crystal & space group & case & theory & remark & result \\
\hline
Ba4MgIn & P4/mmm & (110) surface, 6.0 Å film & DFT (r2SCAN) & - & work function φ 2.38 eV \\
ScAg2Zn & P4mm & neutral Sc-on-Zn antisite, 32-atom cell & DFT (r2SCAN) & - & mean density of states in a window of roughly ±0.4 eV centred on EF 0.593 states/eV per atom \\
K2PtI4 & P4/mmm & - & DFT-PBEsol & - & formation energy per atom -1.05 eV atom⁻¹ \\
TiNi3Zn2 & P-3m1 & (10-10) surface, 10.6 Å film & DFT (LDA) & - & work function φ 4.10 eV \\
ordered Mg0.2Cd0.8O(100) & I-4 & film thickness 15.7 Å & hybrid DFT (HSE06) & doubtful: it includes the strain energy of another functional's geometry & surface formation energy 1.59 J/m^2 \\
ordered BaZn2Si1.5Ge0.5O7 & Pm & - & hybrid DFT (HSE06) & doubtful: it includes the strain energy of another functional's geometry & enthalpy of mixing ΔH_mix from the Cmcm end members BaZn2Si2O7 and BaZn2Ge2O7 1.465 meV/atom \\
MnAu5Al & P4/mmm & - & TASK & - & magnetic moment 0.70 μ_B/atom \\
SrRh2B2(010) & Fddd & film thickness 7.0 Å & DFT-PBEsol & - & surface formation energy 1.74 J/m^2 \\
In4GaScN6 & Pmm2 & - & hybrid DFT (HSE06) & - & mean bond length at the In site for 4-fold coordination 2.157 Å \\
Sm2CrMoO8 & I-4m2 & - & DFT-PBEsol & - & volume 14.7 Å³/atom \\
Ti3Ir2CuGaAl2(010) & Amm2 & film thickness 18.6 Å & r2SCAN+SOC & - & work function φ 4.43 eV \\
ordered Hf0.5Ti1.5SiC3 & P3m1 & Si_Ti^{×} (site 3 of 3), vs. pure elements, 48 atoms/cell & DFT-PBEsol & - & energy of formation 0.43 eV \\
Sn3GeSi10 & Cm & Ge_Si^{×} (site 2 of 10), vs. pure elements, 42 atoms/cell & r2SCAN+SOC & doubtful: it includes the strain energy of another functional's geometry & energy of formation -0.07 eV \\
Nb6Mn5Ru & Immm & - & DFT (r2SCAN) & - & volume 14.5 Å³/atom \\
niobium monoxide & Pm-3m & Cl_O, 1 out of 12 & EV93 & - & mean density of states in a window of roughly ±0.4 eV centred on EF 0.458 states/eV per atom \\
RbKSe5 & Cm & neutral Rb interstitial, 28-atom cell & DFT (LDA) & - & calculated energy of the lowest unoccupied state relative to the highest occupied state 0.000 eV \\
WRuO4(100) & Cmmm & film thickness 10.2 Å & DFT (r2SCAN) & - & work function φ 5.73 eV \\
Cs2KIrF6 & Fm-3m & Sb_Ir, 1 out of 4 & hybrid DFT (HSE06) & - & calculated max. energy gap near EF 4.623 eV; calculated energy of the lowest unoccupied state relative to the highest occupied state 4.623 eV \\
La2RhSn4 & Amm2 & - & hybrid DFT (HSE06) & - & mean density of states in a window of roughly ±0.2 eV centred on EF 0.421 states/eV per atom \\
Sn6GeSi5 & Pm & Sb_Si (site 3 of 5), 1 out of 10 & hybrid DFT (HSE06) & - & substitution energy 0.35 eV \\
YCuIn5 & P4/mmm & Y_i^{×}, vs. pure elements, 28 atoms/cell & AM05 & doubtful: it includes the strain energy of another functional's geometry & energy of formation -0.82 eV \\
NbRu2Fe & P4/mmm & - & mBEEF & - & calculated E_gap 0.00 eV \\
CsRbK4Br6 & C2/m & - & EV93 & doubtful & direction-averaged hole mass mh (harmonic mean) 1.696 m_e \\
ordered In0.2Ga0.6Al0.2N & R3m & v_N^{×} (site 3 of 5), supercell size: 40 atoms & DFT (r2SCAN) & doubtful & net magnetic moment of the simulation cell (spin only) 0.250 Bohr magnetons; max. atomic spin moment ms 0.016 Bohr magnetons \\